Formula & Space group & System & Theory & Coefficient of linear thermal expansion (CLTE) at 300 K from MD simulations using a universal machine-learning potential [ppm/K] \\
\hline
InN & Pbca & temperature: 1600 & PET-MAD, by classical dynamics at 300 K & 5.9 \\